{"compound": "ordered Hf₀.₅Zr₀.₅O₂", "space_group": "Cmmm, No. 65", "method": "DFT-r2SCAN", "longest distance from Hf to its first shell of neighbours [Å]": 2.088}